First-principles data

Crystal & Space group & Case & Method & Remark & Surface energy [J/m^2] \\
\hline
AgCdAlTe3 & Cm & (010) surface, 11.1 Å film & PET-OMat-S (machine-learned potential) & - & 0.20 \\
InZn$_{2}$La$_{2}$(100) surface & P4/mbm & 7.2 Å thick film & AM05 & doubtful: it includes the strain energy of another functional's geometry & 1.18 \\
B2 RuV(110) surface & Pm-3m & 12.6 Å thick film & SOGGA & doubtful: it includes the strain energy of another functional's geometry & 2.80 \\
Mo$_{4}$WTa(100) surface & Cmmm & 8.9 Å thick film & MS-PBEl & doubtful: it includes the strain energy of another functional's geometry & 3.09 \\
Sb3Te2Se2 & C2/m & (110) surface, 12.2 Å film & DFT-HSE06 & doubtful: it includes the strain energy of another functional's geometry & 0.12 \\
Sn$_{2}$AlTi$_{5}$(100) surface & I4/mcm & 10.5 Å thick film & DFT (LDA) & doubtful: it includes the strain energy of another functional's geometry & 1.98 \\
Nb$_{2}$Ta(010) surface & Cmmm & 6.9 Å thick film & DFT-HSE06 & doubtful: it includes the strain energy of another functional's geometry & 2.49 \\
ScMgS$_{2}$(10-10) surface & R-3m & 10.4 Å thick film & PET-MAD-S 1.6 (machine-learned potential) & - & 1.11 \\